Computed values

formula; system; method; remark; r_max(Co–C), adsorbate-internal bonds [Å]; C–O bond length in the adsorbate [Å]; Co–N bond length in the adsorbate [Å]; N–O bond length in the adsorbate [Å]
adsorbed Co(CO)₃(NO) on Si-terminated CoSi₂(111) carrying 8.1 pre-adsorbed Cl per nm²; 1.12 nm² cell; rev-vdW-DF2; the surface itself rearranges; 1.80; 1.15; 1.65; 1.16